First-principles data

AsH3 adsorbed on hydroxylated bixbyite In2O3(111) with 3.4 × 10¹⁴ bridging OH per cm², 0.56 intact molecules per nm²
functional: r²SCAN+rVV10
closest bonding distance of adsorbate As to surface In: 2.89 Å
largest change in arsenic-hydrogen bond length on adsorption: -0.014 Å